DFT results

When intermetallic CdTiAlGa [Pmmm, orthorhombic] (3 + 3 superlattice) is calculated with DFT-r2SCAN, the mean interatomic distance between aluminum and its 12 nearest neighbouring atoms is 2.868 angstrom. When intermetallic Ta2Al3 [C2/m, monoclinic] is calculated with DFT-r2SCAN, the mean interatomic distance between aluminum and its 12 nearest neighbouring atoms is 2.862 angstrom.